CaO (at 4 GPa) was studied in AFQMC, where its bulk elastic modulus equals 128 GPa. Experiment gives CaO (lime, Fm-3m) at ambient pressure a bulk modulus of 105.9 GPa (adiabatic, ultrasonic).
Within GGA-PBEsol, AgTlTe (P-6m2) is found to have a bulk elastic modulus of 36 GPa.